DFT results

melilite-type Ba2CoSi2O7 by r2SCAN+U => nearest-neighbour Si–O distance 1.60 Å, nearest-neighbour Co–O distance 1.99 Å, nearest-neighbour Ba–O distance 2.66 Å
Y2CoC (Immm) by r2SCAN+rVV10 => nearest-neighbour Co–C distance 1.82 Å, nearest-neighbour Y–C distance 2.44 Å
Sr2SnO4 (P42/ncm) by r2SCAN meta-GGA => nearest-neighbour Sn–O distance 2.04 Å, nearest-neighbour Sr–O distance 2.41 Å
rutile MgF2 by r2SCAN meta-GGA => nearest-neighbour Mg–F distance 1.98 Å
FeTe2O5Br (P21/c) by r2SCAN+U+rVV10 => nearest-neighbour Te–O distance 1.86 Å, nearest-neighbour Fe–O distance 1.91 Å, nearest-neighbour Te–Br distance 2.56 Å
RaPb2I6 (C2/m) by r2SCAN+rVV10 => nearest-neighbour Pb–I distance 3.23 Å, nearest-neighbour Ra–I distance 3.48 Å
GaSnIBr4 (C2/m) by r2SCAN+rVV10 => nearest-neighbour Ga–Br distance 2.29 Å, nearest-neighbour Sn–I distance 2.92 Å
Magnéli phase Ti6O11 (P-1) by r2SCAN+U => nearest-neighbour Ti–O distance 1.80 Å
Ru2B3 (P63/mmc) by r2SCAN meta-GGA => closest B–B contact distance 1.85 Å, nearest-neighbour Ru–B distance 2.18 Å
Hf5C4N (Immm) by r2SCAN meta-GGA => nearest-neighbour Hf–C distance 2.27 Å, nearest-neighbour Hf–N distance 2.31 Å
Ba2ZnS3 (Pnma) by r2SCAN+rVV10 => nearest-neighbour Zn–S distance 2.33 Å, nearest-neighbour Ba–S distance 3.08 Å
Cu5Sn2S7 (C2) by r2SCAN meta-GGA => nearest-neighbour Cu–S distance 2.27 Å, nearest-neighbour Sn–S distance 2.43 Å
Ruddlesden-Popper Ba2SnO4 (I4/mmm) by r2SCAN meta-GGA => nearest-neighbour Sn–O distance 2.07 Å, nearest-neighbour Ba–O distance 2.65 Å
SrAgP (P63/mmc) by r2SCAN meta-GGA => nearest-neighbour Ag–P distance 2.54 Å, nearest-neighbour Sr–Ag distance 3.29 Å
RhSe (Cmcm) by r2SCAN+rVV10 => nearest-neighbour Rh–Se distance 2.43 Å
TbNi2B2C (I4/mmm) by r2SCAN meta-GGA => nearest-neighbour B–C distance 1.49 Å, nearest-neighbour Ni–B distance 2.08 Å, nearest-neighbour Tb–C distance 2.50 Å
GaVSe3 (P21/m) by r2SCAN+rVV10 => nearest-neighbour Ga–Se distance 2.33 Å, nearest-neighbour V–Se distance 2.42 Å
Sc4BiS2 (Cmcm) by r2SCAN meta-GGA => nearest-neighbour Sc–S distance 2.50 Å, nearest-neighbour Sc–Bi distance 2.94 Å
NbS3-I by r2SCAN+rVV10 => closest S–S contact distance 2.01 Å, nearest-neighbour Nb–S distance 2.45 Å
Sr3Au8Ge3 (Pnnm) by r2SCAN meta-GGA => nearest-neighbour Au–Ge distance 2.56 Å, nearest-neighbour Sr–Au distance 3.13 Å
chalcopyrite CdGeP2 (I-42d) by r2SCAN meta-GGA => nearest-neighbour Ge–P distance 2.34 Å, nearest-neighbour Cd–P distance 2.56 Å
CaLaRh (R-3m) by r2SCAN+rVV10 => nearest-neighbour La–Rh distance 2.73 Å, nearest-neighbour Ca–Rh distance 2.93 Å
AgHgSI (Pmma) by r2SCAN+rVV10 => nearest-neighbour Hg–S distance 2.40 Å, nearest-neighbour Ag–S distance 2.54 Å, nearest-neighbour Ag–I distance 2.82 Å
Fe2InO4 (C2/m) by r2SCAN+U => nearest-neighbour Fe–O distance 1.96 Å, nearest-neighbour In–O distance 2.21 Å